Simulation summary

Q: What does DFT (r2SCAN) give for the P_Si substitutional defect at the (113) twin boundary in C54-type TiSi2 (in place of one silicon atom 0.5 Å off the boundary plane, one impurity atom per 0.72 nm², indexed with a < b < c) (remark: not checked against measurements)?
A: The solute segregation energy, referenced to a substitutional site in bulk TiSi2 (negative values favour segregation) is 0.01 eV.

Q: What does scalar-relativistic Hartree-Fock give for an isolated pair of neutral S and Ge atoms (lowest electronic state found, relative to the separate atoms) (remark: not checked against measurements)?
A: The pair interaction energy at an interatomic distance of 1.8 Å is -2.425 eV.

Task: estimate the ωB97M-V//ωB97X-D3(BJ) result for the gas-phase dissociative ionization e⁻ + SnMe2(OH)2 → SnMe2(OH) + OH⁺ + 2 e⁻ (remark: not checked against measurements).
Answer: 0 K thermochemical threshold energy 17.02 eV

Q: What does transition-state theory on optB88-vdW//r²SCAN+rVV10 give for the reaction C2H5S* → C2H5* + S* at a full inhibitor layer of ethanethiol (bound by EtSH → C2H5S* + ½ H2; 6.1 per nm²) on clean (110) surface of tungsten (1.48 nm² surface unit cell) (remark: r2SCAN+rVV10 missed its lab check on layers' densities and losses; other bonds change too; the loss may only thin the layer; the product can fall back, so it assumes a further step that takes 1 s; the products may lie far above their lowest places)?
A: The log10 of the net turnover frequency in s⁻¹ at 150 °C, neglecting competing reactions is 2.6, the log10 of the net turnover frequency in s⁻¹ at 250 °C, neglecting competing reactions is 2.1, the log10 of the net turnover frequency in s⁻¹ at 350 °C, neglecting competing reactions is 1.8 and the log10 of the net turnover frequency in s⁻¹ at 450 °C, neglecting competing reactions is 1.5.

Q: What does DFT (r2SCAN) give for an O atom (bonded to 2 Ga and 1 Zn; 3.10 Å from the defect) at interstitial H (charge +1; as a hydroxyl; nearest metals Zn at 2.3 Å, Ga at 2.4 Å, Zn at 2.6 Å, Zn at 2.8 Å and Ga at 3.1 Å) in amorphous Ga-Zn oxide (Ga:Zn = 2:1) (remark: such values missed their lab check; a learned potential made the glass)?
A: The NQCC C_Q for ¹⁷O is 4.91 MHz and the electric-field-gradient (EFG) asymmetry η is 0.62.

Q: What does DFT-PBEsol give for the band of the bend of SiH bonded to two Si and Sn (the lower in wavenumber of 2 such; one mode per cell) at the reacting site after the step SiH4(g) → SiH3* + H* (at the two atoms of one dimer (bare Si and bare Sn)) on clean Si(001)-(2×1) surface (2.4 nm² supercell) (remark: not checked against measurements; the product may have lower forms)?
A: The infrared intensity I⊥ (per cell, field perpendicular to the surface plane) is 0.1 km/mol.

Task: estimate the LAK on r²SCAN geometries result for a Zn atom (bonded to 5 O; 3.06 Å from the defect) at an O vacancy holding one H (charge +1; as H on metal; the missing O was bonded to 1 In and 2 Zn; nearest metals Zn at 2.0 Å, In at 2.1 Å, Zn at 2.3 Å, Ga at 2.8 Å and Ga at 3.0 Å) in amorphous InGaZnO4 (a-InGaZnO4) (remark: such values missed their lab check; a learned potential made the glass; the sign means little, as η is near 1).
Answer: C_Q(⁶⁷Zn) 24.5 MHz

Task: estimate the HSE06 on r²SCAN+rVV10 geometries result for (Be, O)-codoped zb-AlN (Be on 2.08% of cation sites, O on 2.08% of anion sites) (relaxed lattice parameters and positions (zero stress), one Al47BeN47O SQS, no configurational averaging) (remark: not checked against measurements).
Answer: energy relative to the wurtzite-type (B4) structure 52.0 meV per formula unit

Task: estimate the HSE06 (partly with r²SCAN force constants) + T-matrix and Boltzmann transport result for Bi on In's site in zinc-blende InP (F-43m) (neutral, 1e20 defects/cm³) (remark: the same calculation in r2SCAN missed its lab check; from a small supercell, whose images affect the defect strongly).
Answer: average inverse phonon lifetime due to defects at 0.5 THz 0.29 ns⁻¹, average inverse phonon lifetime due to defects at 1 THz 9.5 ns⁻¹, average inverse phonon lifetime due to defects at 1.5 THz 170 ns⁻¹, average inverse phonon lifetime due to defects at 2 THz 65 ns⁻¹ and average inverse phonon lifetime due to defects at 3 THz 31 ns⁻¹

Task: estimate the PBEsol ΔSCF on HSE06 geometries result for a C atom (bonded to 4 Si at 1.83 to 1.91 Å; 2.7 Å from the defect's centre; 1.4 Å into the 4H-SiC from the interface at the Si face (0001) of 4H-SiC) at a C dangling bond (backed by three Si, a C adatom on the hollow site) (charge -1; 0.4 Å into the amorphous SiO2 from the interface at the Si face (0001) of 4H-SiC) in a stack of 4H-SiC/SiO2 heterostructure formed on the polar faces (model no. 4) (remark: atoms' shifts narrowly missed their lab check; one small model of the interface).
Answer: C 1s XPS chemical shift from the mean binding energy in the defect-free 4H-SiC interior -0.93 eV, C 1s ΔBE (initial-state part, ref. mean BE inside 4H-SiC without the defect) -1.01 eV and final-state contribution to the C 1s core-level shift relative to the mean line inside defect-free 4H-SiC 0.08 eV

Q: What does harmonic transition-state theory on r²SCAN+rVV10//rev-vdW-DF2 give for the reaction Mo((CH3)3CN)2(C2H5)Cl* + H* → Mo((CH3)3CN)2Cl* + C2H6* on Mo(110) (remark: the same calculation in rev-vdW-DF2 missed its lab check on barriers; the barrier may be far too high, as the path may not begin at the reactant's lowest pose)?
A: The log10 of the backward rate constant in site⁻¹ s⁻¹ at 300 °C and unit coverages is 4.2.

Q: What does DD-PBE0 on HSE06 geometries give for the H_{i}-Fe_{Ga} complex in wurtzite GaN (charge 0, spin 2, about Cs symmetry, nucleus: H with 1 N at 1.02 Å and 1 Fe at 1.87 Å, part of the defect, 1.87 Å from the atom with the most spin)?
A: The isotropic hyperfine constant a of the ¹H nucleus is 0.00 MHz, the T(¹H) (A∥ = A_iso + 2T) is 9.44 MHz and the Voronoi spin population of the atom is 0.011 electrons.

Task: estimate the RPBE molecular dynamics result for one impact of a neutral 14.3 eV Xe atom on pristine platinum (111) surface (θi = 45° from the normal, impact parameters b1 = 1.40 Å and b2 = 1.12 Å (both top-layer Pt), Ts = 0 K) (remark: not checked against measurements; one trajectory, not a mean).
Answer: number of broken bonds remaining in the slab 0.00

Q: What does hybrid DFT (HSE06) give for Cu_{Ga} in β-Ga2O3 (charge +1, spin 3/2, on the Ga site with 6 O at a mean 2.00 Å, about Cs symmetry, nucleus: Cu with 6 O at 1.94 to 2.03 Å, part of the defect and with the most spin)?
A: The Voronoi spin population of the atom is 1.083 electrons, the atomic s spin population ρs (PAW sphere) is -0.009 electrons, the l = 1 component of the spin population in the atom's PAW sphere is -0.012 electrons and the Nd↑ − Nd↓ in the atom's PAW sphere is 1.111 electrons.

Task: estimate the DFT (r2SCAN) result for ZrO2:Tm (Pca2₁, 18.8% cation-site substitution, 4.69% of O sites vacant for charge balance) (0 GPa, Zr26Tm6O61 quasirandom supercell, single configuration, single domain, 1-axis on the long axis, 3-axis on the polarization vector as defined from cubic fluorite) (remark: not checked against measurements; the polar phase is strongly distorted).
Answer: elastic modulus C11 303 GPa, elastic modulus C22 385 GPa, elastic modulus C33 365 GPa, elastic modulus C23 127 GPa, elastic modulus C13 82 GPa and elastic modulus C12 121 GPa

Q: What does transition-state theory on optB88-vdW//r²SCAN+rVV10 give for the reaction [Cl]* + Ru(EtCp)2 → EtCp* + [Cl]Ru(EtCp) (Ru(EtCp)2 = bis(ethylcyclopentadienyl)ruthenium) at a full inhibitor layer of dichlorodimethylsilane (bound by SiMe2Cl2 → SiC2H6Cl* + Cl*; 1.7 per nm²) on bare TiN(100) surface (lateral cell area 1.78 nm², under 10 Pa of gas) (remark: not checked against measurements; no saddle was found; the products lie above the transition state; with estimated vibrations)?
A: The base-10 logarithm of the reactive sticking coefficient, 250 °C is -29.3.

Q: What does hybrid DFT (HSE06) give for an O atom (bonded to 2 Si at 1.61 Å with an angle of 131°; 2.9 Å into the amorphous SiO2 from the SiO2/HfO2 interface nearest the channel's lower face) in a stack of HfO2/SiO2 on Si(001) (model 2) (remark: one small model of the interface)?
A: The q_O (IAO, ground state) is -0.92 e.

Task: estimate the scalar-relativistic ωB97M-V result for an isolated neutral Sn–Te atom pair (lowest-energy state found, with respect to the isolated atoms) (remark: not checked against measurements).
Answer: pair interaction energy at an interatomic distance of 1.4 Å 53.41 eV, pair interaction energy at an interatomic distance of 1.5 Å 34.94 eV, pair interaction energy at an interatomic distance of 1.6 Å 22.36 eV, pair interaction energy at an interatomic distance of 1.8 Å 7.584 eV, pair interaction energy at an interatomic distance of 2 Å 0.510 eV and pair interaction energy at an interatomic distance of 2.2 Å -2.613 eV

Q: What does r²SCAN on r²SCAN+rVV10 geometries give for a surface Co atom (bonded to 7 Si, and to C of the adsorbate; 0.5 Å below the adsorbate-free surface's top heavy atom) beside reacted HCOOH (split into OH (on Si) and CHO (on Co and Si)) on pristine CoSi2(111) terminated by a complete Si–Co–Si triple layer (θ = 0.91 nm⁻²) (remark: other products may be lower)?
A: The ground-state partial charge on Co from Bader analysis is -0.87 e and the QTAIM charge of Co in the presence of the core hole, including the hole's charge is -0.66 e.

Q: What does HISS give for O_{i} in beta-N4Si3 (No. 176) (M_tot = 1 μ_B at q = -1, M_tot = 0 μ_B at q = -2) (remark: one charge is never the lowest (negative U); such values missed their lab check)?
A: The vertical luminescence energy for conduction-band electron capture, initial defect charge -1 is 1.47 eV, the vertical optical ionization energy, electron to the conduction band, initial charge state -2 is 5.10 eV, the vertical luminescence energy for valence-band hole capture, initial defect charge -2 is 1.53 eV and the vertical photoionisation energy for hole release from charge state -1 is 5.15 eV.

Task: estimate the LC-ωPBE-D3(BJ)/SMD//B3LYP-D4 result for germanium–hydrogen bond scission in GeH3-H on reaction with HF2⁻ under aqueous conditions (extra explicit H2O: 3, etchant: 1 mol/L, pathway: direct, no adduct) (remark: this method missed its lab check).
Answer: Gibbs free energy of the reactant complex relative to the separated reactants at 25 °C 27.2 kJ mol⁻¹, ΔGTS relative to the free reactants at 25 °C (Ge–F formed, Ge–H broken, H transferred) 134.2 kJ mol⁻¹ and Gibbs free energy change from the separated reactants to the product complex at 25 °C 21.0 kJ mol⁻¹

Task: estimate the DFT (r2SCAN) result for one O atom captured by the Al monovacancy in AlTi (No. 123) (1 Al and 4 Ti neighbouring O, after migration of one Ti from its own sublattice to that of Al) (remark: run without spin, though r2SCAN would give the crystal moments).
Answer: lowest of the three local vibrational mode energies of O (host atoms fixed) 44 meV, O vibrational energy ħω (middle of three modes, frozen host lattice) 55 meV and vibrational quantum hν of O in a rigid host (stiffest of three modes) 58 meV

Q: What does PW6B95-D3(BJ)//ωB97X-D3(BJ) give for gaseous Ni(acac)2 (acac: acetylacetonate) (remark: a ground state's spin is unsure)?
A: The relative energy of the singlet (triplet taken as zero) is -3.7 kJ mol⁻¹.

Task: estimate the hybrid DFT (HSE06) result for Ge-for-Sn substitution in a freestanding 1T-phase SnS2 monolayer (remark: the defect holds the carrier little better than the perfect sheet does; one charge is never the lowest in HSE06 (negative U); such values missed their lab check).
Answer: donor level (+/0) above Ev -0.12 eV, donor ionization energy (+/0) 2.64 eV and defect level ε(+1/0) with respect to the vacuum level -7.56 eV

Task: estimate the r²SCAN+rVV10 result for the reaction Al(iBu)3 → C12H26Al* + H* (by C-H scission; Al(iBu)3 = triisobutylaluminium) on clean (0001) surface of ruthenium (1.57 nm² surface unit cell) (remark: this method missed its lab check on barriers; a lower path may exist).
Answer: barrier height measured from the adsorbed state 0.48 eV and ΔETS (vs. separated reactants) -2.74 eV

Q: What does transition-state theory on rev-vdW-DF2//r²SCAN+rVV10 give for RuO4 adsorbed on a full inhibitor layer of acetic acid (bound by AcOH + OH* → C2H3O2* + H2O; 0.7 per nm²) on methylated a-SiO2 representing SiOCH, with surface densities of 2.8 nm⁻² for Si-CH3 and 1.4 nm⁻² for OH (lateral cell area 1.45 nm², under 10 Pa of gas) (remark: not checked against measurements; one patch of a glass that a learned potential made; the slab may have a lower form; with estimated vibrations)?
A: The common logarithm of the fraction of sites occupied by the intact molecule at equilibrium at 250 °C, disregarding reactions is -7.8.

Q: What does r²SCAN with HSE06 band edges give for Re_{Hf} in o-HfO2 (No. 29)?
A: The E_ZPL (electron capture, initial charge +1) is 3.08 eV, the dFC (electron capture, initial charge state +1) is 1.45 eV, the average phonon energy for electron capture in charge state +1 is 58 meV, the lower bound on the Huang–Rhys factor S for electron capture in charge state +1 is 25.2, the classical activation energy for non-radiative electron capture by a centre of charge +1 is 0.46 eV and the emission linewidth at 300 K for electron capture by the +1 charge state is 0.76 eV.

Task: estimate the r²SCAN+rVV10 result for tetragonal (P42/nmc) Hf0.5Zr0.5O2 co-doped with Al on 12.5% and Ce on 6.25% of the cation sites, with compensating vacancies on 3.12% of the O sites (relaxed lattice parameters and positions (zero stress), one Hf13Zr13Al4Ce2O62 SQS, no configurational averaging) (remark: not checked against measurements; the tetragonal cell is distorted, and is tetragonal only on average).
Answer: mean optical dielectric constant 4.78

Q: What does r²SCAN-D4//ωB97X-D3(BJ) give for the gas-phase dissociation W(O)Me2 → WMe2 + O (remark: not checked against measurements; a ground state's spin is unsure)?
A: The energy required to break the bond at T = 0 K is 7.73 eV.

Q: What does ωB97X-D3(BJ) give for gaseous Mo(CO)4(CNMe)⁺ (doublet, cation of: tetracarbonyl(methyl isocyanide)molybdenum)?
A: The min. Mo-C distance (centre to ligand) is 2.005 Å, the longest centre–ligand distance r_max(Mo–C) is 2.173 Å, the θ_min(C–Mo–C) is 88 degrees and the ∠(C–Mo–C)_max is 179 degrees.

Q: What does DFT (r2SCAN) give for O interstitial in amorphous In-Ga-Zn-O (In:Ga:Zn = 10:1:1) (site relaxing to a peroxide at q = 0, d(O–In) = 2.13, 2.20 Å on the first O and 2.14, 2.29, 2.47 Å on the second) (remark: a learned potential made the glass; not checked against measurements, and a related check on crystals missed; one site in one model)?
A: The transition level (0/2-) above Ev is 0.42 eV.

Task: estimate the r²SCAN+rVV10 result for W 3-mer on clean Ge(100) reconstructed p(2×2) with buckled dimers (minimum-energy geometry found, adsorbate–surface reaction allowed) (remark: this method missed its lab check; may include a change of the surface itself; an atom lies within the surface; it reacts with the surface, and a lower structure may well be missing).
Answer: energy gain per atom on clustering of isolated adatoms (positive if clustering is favourable) 1.07 eV, per-atom energy with the bulk metal as zero 1.80 eV and average energy per atom needed to remove all atoms of the cluster from the surface to vacuum as free atoms 6.55 eV